According to DFT (r2SCAN), F on O's site in amorphous InGaZnO4 of low density (5.53 g/cm³) (charge -1, as a fluoride ion, with two electrons trapped near it, with F bonded to Ga at 1.95 Å, Zn at 2.06 Å, In at 2.65 Å) (remark: a learned potential made the glass; in a larger cell the conduction band may take its electrons) has a highest harmonic wavenumber of the defect's atoms, with the host held of 409 cm-1 and a Bader charge of that F of -0.81 e.
At the ωB97M-V//ωB97X-D3(BJ) level, gaseous TeCl(NEtMe) (name: chloro(ethylmethylamido)tellurium) (remark: the ion is at best metastable) shows a change in the cation's energy on relaxing from the neutral's geometry of -0.48 eV.
According to r2SCAN+rVV10 on rescaled r2SCAN geometries, H bound to the Al vacancy in Mo₃Al [Pm3̄n, no. 223] (H coordinated by 3 Mo, vacancy formation energy included, H referenced to H₂ gas and removed Al to elemental Al) (remark: not checked against measurements) has a solution energy (without zero-point energy) of 3.38 eV and a solution energy (with zero-point energy from r2SCAN) of 3.41 eV.
At the DFT (LDA) level, Ca-doped m-Hf₀.₅Zr₀.₅O₂ (P21/c), 6.25 cat% Ca, with 3.12% compensating O vacancies (epitaxial constraint: polar phase (001), biaxial strain +2%, orientation of lowest energy for this phase, 1 SQS, Hf₁₅Zr₁₅Ca₂O₆₂) (remark: not checked against measurements) shows a shortest edge of the pseudocubic cell of 5.102 Å, a middle edge of the pseudocubic cell of 5.110 Å and a longest edge of the pseudocubic cell of 5.305 Å.
According to r2SCAN-D4//ωB97X-D3(BJ), the reactant complex of the gas-phase abstraction Rh(EtCp)(chd) + H → Rh(cyclo[C(CHCH3)CHCHCHCH])(chd) + H2 (doublet; chd: 1,3-cyclohexadiene) (remark: not checked against measurements) has an enthalpy at 298 K relative to the separated reactants of -122.7 kJ/mol.
At the RPBE on r2SCAN+rVV10 geometries level, clean Au(111) (remark: the real surface's full reconstruction is left out) shows a work function of 4.98 eV.
According to DFT (r2SCAN), STHs (O-O peroxide defect, q = +2) in a-In-Ga-O (In/Ga = 1/2) (on atoms within a few angstroms of one oxygen site at the valence band top, originally bonded to indium atoms at 2.02, 2.08 and 2.12 Å) (remark: a learned potential made the glass; not checked against measurements, and a related check on crystals missed; a single hole may be bound too weakly; one site in one model) has a transition level below conduction band (+2/+1) of 1.48 eV and a transition level above valence band (+2/+1) of 0.39 eV.
According to RPBE//rev-vdW-DF2, adsorbed cyclo-CH₂CH₂CH₂CH₂CH₂CH₂ on the (321) surface of molybdenum (remark: the same calculation in rev-vdW-DF2 missed its lab check) has an adsorption energy (negative if bound) of 0.27 eV and a formation energy (against CH4(g) and H2(g)) of 4.99 eV.
According to rev-vdW-DF2, the band of the N-H stretch of NH bonded to three Ga (one mode per cell) at the reacting site before the step H* + H* → H2(g) (at two bonded surface atoms (Ga-H and N-H)) on otherwise clean GaN(10-10) (lateral cell size 1.3 nm²) has a mean length of the stretching bonds of 1.030 Å.
According to B3LYP-D4/C-PCM, the third transition state in the aqueous cleavage of the Si-O bond of SiF3-OSi(NH2)3 (a cluster model of silicon oxynitride) by HF2⁻ (3 further explicit waters, etchant at 1 mol/L, associative path; at this point: 3 H transfers) has a Si-O distance (bond to the leaving group) of 1.743 Å and a magnitude of the imaginary frequency of 567 cm-1.
According to r2SCAN-D4/SMD//B3LYP-D4, the reaction SiF(OSiH₃)₃ + H₃PO₄ → SiF(OSiH₃)₂(OP(O)(OH)₂) + SiH₃(OH) in aqueous solution (undissociated species, c = 1 mol/L, pure H2O as implicit solvent only) (remark: checked against only a few measurements) has a Gibbs energy of reaction at 25 °C of 16.6 kJ/mol.
According to r2SCAN+rVV10 on rescaled rev-vdW-DF2 geometries, the Pd_Al defect 2.5 Å beneath the Al/Sc-terminated (111) surface of Al₃Sc (remark: the same calculation in rev-vdW-DF2 missed its lab check on pure metals) has a substitution energy (Pd taken from solid Pd, Al returned to solid Al) of -0.69 eV and a segregation energy (from the like site 4.9 Å deep, negative if this site is favored) of 0.19 eV.
At the hybrid DFT (HSE06) level, Sn on Si's site in β-Si3N4 [P63/m] (charge -1, spin 1/2, about Cs symmetry, nucleus: Sn with 4 N at 2.03 to 2.11 Å, part of the defect and with the most spin) (remark: this charge is never the stable one; the isotropic part lacks core polarization) shows an isotropic ¹¹⁹Sn hyperfine coupling a of -11450 MHz and an axial ¹¹⁹Sn hyperfine coupling b (A∥ = a + 2b) of -201 MHz.
According to r2SCAN+rVV10, a free-standing (010) film of 6 cation layers cut from polar orthorhombic (Pca21) HfO2 (polar axis c, with 1 × (O replaced by NH) on each face per 26 Å² cell) (remark: not checked against measurements) has a mean bond length of O bound to 4 cations (at the surface) of 2.18 Å and a mean Bader charge of O bound to 4 cations (at the surface) of -1.35 e.
According to transition-state theory on optB88-vdW//r2SCAN+rVV10, the reaction Hf(MeCp)2Me(OMe) → Hf(MeCp)2(OMe)* + Me* (Hf(MeCp)2Me(OMe) = methoxo(methyl)bis(methylcyclopentadienyl)hafnium) at a full inhibitor layer of trimethoxy(propyl)silane (bound by Si(nPr)(OMe)3 → SiC5H13O2* + CH2O* + ½ H2; 2.0 per nm²), less one molecule per cell, on clean W(110) (cell footprint 1.48 nm², gas pressure set to 10 Pa) (remark: not checked against measurements; from a constrained structure, not a true saddle; other bonds change too; the reference layer relaxed to a lower form; with estimated vibrations) has a log10 of the reverse rate constant in s⁻¹ (250 °C) of 10.0.
According to HSE06-D3(BJ)//r2SCAN+rVV10, the reaction Al* + 3 F* + HCl(g) → Al vacancy + AlF2Cl(g) + HF(g) at a top Al atom (originally bonded to 4 F and 2 O) on non-crystalline AlOF (1.39 nm² supercell with the surface rebuilt) (remark: r2SCAN+rVV10 missed its lab check on which materials etch; one site of one small amorphous model) has an overall reaction energy per atom removed of 5.43 eV.